formula; symmetry; case; functional; remark; result
(100)-oriented Pt3 Rh1 surface; No. 139; 7.8 Å film; PBEsol; -; mean density of states in a window of roughly ±0.2 eV centred on EF 1.674 states/eV per atom
Ga2 Hf1 Y2; No. 127; -; HSE06; doubtful; mean density of states in a window of roughly ±0.2 eV centred on EF 0.415 states/eV per atom
Ru2 Ta3 W1; -; (101) thin film, about 9 Å thick ({310} on the underlying cubic axes), with Cu for the outermost Ru; HSE06; -; mean density of states in a window of roughly ±0.2 eV centred on EF 0.520 states/eV per atom
Co1 Fe2 Ni4; No. 160; -; PBEsol; -; "mean density of states in a window of roughly ±0.2 eV centred on EF 1.211 states/eV per atom; spin polarisation near the Fermi level -61.06 %; highest spin magnetic moment among all atomic sites 2.396 μB"
Co1 Cu1 Sn4; -; (11-20) thin film, about 9 Å thick ({110} on the underlying cubic axes), with Al for the outermost Sn; PBEsol; doubtful; mean density of states in a window of roughly ±0.2 eV centred on EF 0.539 states/eV per atom
(10-10)-oriented Pd2 Pt1 Zn3 Zr3 surface; No. 189; 12.3 Å film; LDA; -; mean density of states in a window of roughly ±0.2 eV centred on EF 0.804 states/eV per atom
(100)-oriented As2 Hf1 S2 Zr1 surface; No. 44; 7.1 Å film; r2SCAN+SOC; -; mean density of states in a window of roughly ±0.2 eV centred on EF 0.247 states/eV per atom
Al2 Ga1 Hf3 Ni1 Pd2; No. 38; -; r2SCAN+rVV10; -; mean density of states in a window of roughly ±0.2 eV centred on EF 0.287 states/eV per atom
C1 Ti2; -; (100) thin film, about 10 Å thick; PBEsol; -; mean density of states in a window of roughly ±0.2 eV centred on EF 0.912 states/eV per atom
(110)-oriented B2 Ti1 W1 surface; No. 38; 4.4 Å film; MS-B86bl; -; mean density of states in a window of roughly ±0.2 eV centred on EF 0.637 states/eV per atom
Nb1 S6 Sn1 W1; No. 8; -; r2SCAN+D3(BJ)-ATM; -; mean density of states in a window of roughly ±0.2 eV centred on EF 0.345 states/eV per atom
Al6 La2 Pd1; No. 164; -; PBEsol; -; "mean density of states in a window of roughly ±0.2 eV centred on EF 0.601 states/eV per atom; VRH shear modulus G 38.06 GPa; E_VRH 98.46 GPa; c11 126.1 GPa; c12 45.83 GPa; c13 64.52 GPa"
Ag5 Al3; No. 12; -; TM; -; mean density of states in a window of roughly ±0.2 eV centred on EF 0.257 states/eV per atom
(100)-oriented Co1 Ni1 Ti1 Zn1 surface; No. 119; 5.8 Å film; r2SCAN; -; mean density of states in a window of roughly ±0.2 eV centred on EF 0.958 states/eV per atom
(100)-oriented Ge2 Mn1 Pd1 Sr1 surface; No. 119; 4.3 Å film; HISS; -; "mean density of states in a window of roughly ±0.2 eV centred on EF 0.373 states/eV per atom; spin polarisation near the Fermi level 5.31 %; highest spin magnetic moment among all atomic sites 4.317 μB"
Au2 Mg4 Ni1; No. 166; -; rMS-RPBEl; -; mean density of states in a window of roughly ±0.2 eV centred on EF 0.360 states/eV per atom
(10-10)-oriented Ge3 Ru1 Sr1 surface; No. 194; 10.6 Å film; PBEsol; -; mean density of states in a window of roughly ±0.2 eV centred on EF 0.641 states/eV per atom
Hf3 P4 Ti1; -; (11-20) thin film, about 7 Å thick; vdW-DF3-opt2; -; mean density of states in a window of roughly ±0.2 eV centred on EF 0.612 states/eV per atom
(10-10)-oriented Mn1 Pd1 S2 surface; No. 166; 5.4 Å film; r2SCAN; -; "mean density of states in a window of roughly ±0.2 eV centred on EF 0.366 states/eV per atom; spin polarisation near the Fermi level 32.81 %; highest spin magnetic moment among all atomic sites 3.638 μB"
La2Ru2Al; Immm; (100) surface, 4.0 Å film; PBEsol; -; mean density of states in a window of roughly ±0.2 eV centred on EF 0.824 states/eV per atom
(100)-oriented Ba1 O5 Rh1 Sr2 surface; No. 71; 3.8 Å film; PBEsol; -; "mean density of states in a window of roughly ±0.2 eV centred on EF 0.711 states/eV per atom; spin polarisation near the Fermi level -82.86 %; highest spin magnetic moment among all atomic sites 0.480 μB"
(001)-oriented ε-Au3In surface; -; 15.4 Å film; r2SCAN; -; mean density of states in a window of roughly ±0.2 eV centred on EF 0.280 states/eV per atom
(110)-oriented Co4 Cu1 Ga5 surface; No. 123; 4.0 Å film; HSE06; -; "mean density of states in a window of roughly ±0.2 eV centred on EF 0.165 states/eV per atom; highest spin magnetic moment among all atomic sites 1.858 μB"
(11-20)-oriented C1 In1 Nb1 Ta1 surface; No. 187; 4.7 Å film; r2SCAN+SOC; -; mean density of states in a window of roughly ±0.2 eV centred on EF 0.451 states/eV per atom
Hf1 Se4 Ti1; No. 12; -; optPBE-vdW; -; mean density of states in a window of roughly ±0.2 eV centred on EF 0.179 states/eV per atom
(010)-oriented Mn1 P1 Zr1 surface; No. 62; 5.4 Å film; r2SCAN; -; "mean density of states in a window of roughly ±0.2 eV centred on EF 0.584 states/eV per atom; spin polarisation near the Fermi level -2.87 %; highest spin magnetic moment among all atomic sites 3.941 μB"
Pt1 Si1 Y2; -; (001) thin film, about 7 Å thick (on the ordered crystal's own axes); TM; doubtful; mean density of states in a window of roughly ±0.2 eV centred on EF 0.404 states/eV per atom
(100)-oriented As1 Np1 Te1 surface; No. 129; 8.1 Å film; PBEsol; -; "mean density of states in a window of roughly ±0.2 eV centred on EF 2.692 states/eV per atom; spin polarisation near the Fermi level 89.67 %"
(100)-oriented Ag4 Au1 In1 surface; No. 12; 8.7 Å film; HSE06; -; mean density of states in a window of roughly ±0.2 eV centred on EF 0.250 states/eV per atom
(10-10)-oriented Al6 Co1 Ge2 surface; No. 189; 11.5 Å film; r2SCAN; -; mean density of states in a window of roughly ±0.2 eV centred on EF 0.318 states/eV per atom
(001)-oriented C1 Si1 V3 surface; No. 62; 11.1 Å film; r2SCAN; -; mean density of states in a window of roughly ±0.2 eV centred on EF 0.708 states/eV per atom
1T-PdSe2; -; 2D sheet, 3 layers; r2SCAN+rVV10; -; mean density of states in a window of roughly ±0.2 eV centred on EF 0.387 states/eV per atom